First-principles data

Calculations on NbTi3C2 (space group Pm) with PBEsol yield an enthalpy of formation of -0.66 eV/atom.
With r2SCAN, we obtain for In3Al3PAs5 (space group P3m1) an enthalpy of formation of -0.49 eV/atom.
With r²SCAN+D3(BJ), we obtain for K3AuO2 (space group Ibam) an enthalpy of formation of -1.16 eV/atom.
With SevenNet-0 (machine-learned potential), we obtain for LaScZn4 (space group P6/mmm) an enthalpy of formation of -0.39 eV/atom.
With RPA@r²SCAN, we obtain for PtAg3 (space group Pm-3m) an enthalpy of formation of 0.00 eV/atom.
With PBEsol, we obtain for ordered BaMg0.5Cd1.5Ge2 (space group C222) an enthalpy of formation of -0.43 eV/atom.
Calculations on ordered Mg0.25Cd0.5Zn0.25O (space group Imma) with r2SCAN yield an enthalpy of formation of -1.70 eV/atom.
With BLYP, we obtain for MgY2GeO6 (space group R-3) (remark: doubtful: it includes the strain energy of another functional's geometry) an enthalpy of formation of -2.87 eV/atom.
With PBEsol, we obtain for Y2HfP3 (space group P-3m1) an enthalpy of formation of -1.58 eV/atom.
With LDA, we obtain for Sr2MgZn (space group R3m) (remark: doubtful: it relaxed to a cell whose proportions differ from the given one's by over 8%) an enthalpy of formation of -0.04 eV/atom.
With r²SCAN+D3(BJ), we obtain for Nb3MoS8 (space group R3m) an enthalpy of formation of -1.22 eV/atom.
With LAK, we obtain for SrCaPtCu (space group F-43m) an enthalpy of formation of -0.51 eV/atom.